Calculated properties

compound	space group	case	method	remark	result
the reactant complex of the gas-phase reaction MoCp2 + SiF(OH)(OSiH3)2 → MoH(OSiF(OSiH3)2)Cp2	-	triplet; second reactant: a molecular model of a silanol beside a fluoride; surface modeled: silica	ωB97X-D3(BJ)	-	entropy relative to the separated reactants at 298 K and 1 bar -189.0 J/(mol K); Hirshfeld group charge Q of the atoms originating from the first reactant 0.11 e; summed atomic spin populations Σρ_spin of the reactant 1 fragment 1.96
XeF2 adsorbed on fluorinated anatase TiO2(101), with 5.2 terminal F and 5.2 bridging F per nm²	-	coverage 0.86 per nm², intact	r²SCAN+rVV10	not checked against measurements	adsorption energy, negative when adsorption is favourable -0.36 eV
CN4Si2	Aea2	Fe substitutional on Si	r²SCAN with HSE06 band edges	this method missed its lab check on levels	ZPL energy for hole capture by the -2 charge state 4.19 eV; reorganisation energy λ for hole capture by a centre of charge -2 0.64 eV; average vibrational quantum for hole capture by a center of charge -2 106 meV; classical hole capture barrier from the configuration coordinate diagram (initial charge -2) 4.88 eV; PL band width W(300 K) for hole capture by the -2 state 0.63 eV
a-In–Ga–Zn–O with cation ratio In:Ga:Zn = 2:1:2	-	Zn atom (bonded to 3 O and 1 H; to 4 O without the defect; 1.75 Å from the defect) at an O vacancy holding one H (charge +1; as H on metal; the missing O was bonded to 1 In and 3 Zn; nearest metals Zn at 1.9 Å, Zn at 2.3 Å, Zn at 2.5 Å, In at 2.8 Å and Zn at 3.8 Å)	r2SCAN	not checked against measurements; a learned potential made the glass; without the cell's charged background, about 0.2 eV higher per unit of positive charge; with the core hole its sign may differ	initial-state ΔBE(Zn 1s) vs. the Zn mean in the defect-free film 0.97 eV; initial-state chemical shift of the Zn 1s XPS binding energy from the same atom's defect-free value 0.45 eV
clean TiN(100) slab	-	surface N atom (bonded to 5 Ti, and to Ta of the adsorbate; 0.1 Å above the adsorbate-free surface's top heavy atom) beside the adsorbed product of the step Ta(NtBu)(NEt2)3 → Ta(NtBu)(NEt2)2* + NEt2*, surface concentration Γ = 0.86 nm⁻²	r²SCAN ΔSCF on r²SCAN+rVV10 geometries	its lab check passed, but had no case like this; the product may have lower forms	BE(N 1s) relative to the Fermi edge with single-line experimental calibration 397.77 eV; N 1s core-level shift with respect to the substrate line 0.55 eV; initial-state contribution to the N 1s core-level shift relative to the substrate peak 0.48 eV; final-state relaxation term in BE(N 1s) − BE(substrate N 1s) 0.07 eV
the reaction Al(N(CH3)2)3* → Al(N(CH3)2)2* + N(CH3)2* on Al-terminated θ-CuAl2(001) precovered with 6.6 I per nm²	-	1.83 nm² cell	RPBE//rev-vdW-DF2	the surface itself rearranges; only an estimate, as no saddle converged; it binds differently on the clean surface; further bonds break past the saddle	coverage-induced shift of the transition-state energy from its clean-surface value, both relative to the gas phase 5.24 eV
reaction Ni(iPr-amd)2* → Ni(iPr-amd)* + iPr-amd* on Al-terminated NiAl(100)	-	iPr-amd: N,N'-diisopropylacetamidinate	RPBE//rev-vdW-DF2	the path may rise further; only an estimate, as no saddle converged	ETS − E(gas-phase reactant) 1.14 eV
ordered Ga0.75Al0.25P	P-43m	Zn substitutional on Ga, chemically ordered alloy	HSE06 + a hydrogenic model with r²SCAN's band mass	not checked against measurements	(0/−) acceptor level above the valence band 0.08 eV; (0/−) acceptor level below the conduction band 2.21 eV
monoclinic HfO2 (P21/c) alloyed with Al and W at 12.5% and 6.25% of the metal sites, respectively	-	zero stress, one Hf26Al4W2O64 special quasirandom structure (SQS)	r²SCAN+rVV10	-	lattice angle β 98.7 degrees; cell volume per cation 33.56 Å^3
the third transition state in the aqueous cleavage of the Ge-N bond of GeF3-NHGe(OH)3 (a cluster model of the oxidised surface of a nitride of Ge) by HF	-	3 further explicit waters, etchant at 1 mol/L, associative path; at this point: 2 H transfers	B3LYP-D4/C-PCM	-	distance between the central Ge and the leaving N 1.933 angstrom; magnitude of the unstable-mode frequency 470 cm^-1
a-SiO2 with a free-OH surface coverage of 1.4 groups/nm²	-	etch step (*O)2SiF2 + H2O(g) → (*O)SiF2(OH) + *OH (H2O breaking the Si-O back bond; once the site has reacted with 1 HF), site: Si, initial bonds: F 1.58 Å, F 1.58 Å, O 1.59 Å, O 1.61 Å, bond broken: 1.61 Å, cell area: 1.45 nm²	rev-vdW-DF2//r²SCAN+rVV10	r2SCAN+rVV10 missed its lab check on barriers; one patch of a glass that a learned potential made; one site of one small amorphous model; the surface is metastable, as it has a lower form	Ea (from the adsorbed state) 1.11 eV; saddle-point energy relative to the separated-reactant asymptote 0.67 eV; ΔE‡_rev 1.50 eV; effective activation energy Ea,eff (greatest rise from any state to any later state) 1.11 eV
aqueous cleavage of the Si-C bond of SiF3-CH=CH2 (a cluster model of a low-k film, as made or after a plasma) by HF	-	3 additional explicit water molecules, 1 M etchant, associative mechanism	ωB97M-V/C-PCM//B3LYP-D4	this method missed its lab check; in ωB97M-V/SMD it lies below a neighboring minimum, so is no barrier from that side	ΔG_TS1 referenced to the separate reactants (Si–F bond making and H transfer, T = 25 °C) 40.5 kJ/mol
gaseous Fe(C4H6)(CO)3	-	name: (butadiene)tricarbonyliron	binary-encounter-Bethe (BEB) theory on G0W0 levels//ωB97X-D3(BJ)	not checked against measurements	electron-impact ionisation rate coefficient for Maxwellian electrons at kT = 2 eV 6.6e-16 m³/s; electron-impact ionisation rate coefficient for Maxwellian electrons at kT = 3 eV 4.5e-15 m³/s; electron-impact ionisation rate coefficient for Maxwellian electrons at kT = 5 eV 2.7e-14 m³/s; electron-impact ionisation rate coefficient for Maxwellian electrons at kT = 10 eV 1.4e-13 m³/s
monoclinic ZrO2	P21/c	Se on O's site, on the O site with 3 Zr neighbours at a mean 2.09 Å, net spin 0 μB at charge 0 and 1 μB at charge -1	HSE06	the host also self-traps holes; such energies were too low in their lab check	vertical emission energy for radiative hole capture at charge state -1 4.22 eV
2H-MoS2	P63/mmc	Cl on S's site next to Ti on Mo's site, 2H polytype, at the measured lattice, charge -1, atom: Cl with 1 Ti at 2.47 Å, 2 Mo at 2.47 Å and 2 S at 3.12 to 3.18 Å, part of the defect	PBEsol ΔSCF on r²SCAN geometries	such values missed their lab check, which had only other elements	Cl 2p binding energy minus that of chlorine substituting for sulfur in charge state +1 -1.10 eV
bixbyite In2O3	Ia-3	C substitutional on O, overall spin moment 0 μB when the defect charge is +6, 1 μB when it is +5	HISS	it has rearranged away from the named sites; one charge is never the lowest (negative U); an unsure charge correction; the host also self-traps holes; such values missed their lab check	vertical emission energy for radiative hole capture at charge state +5 1.29 eV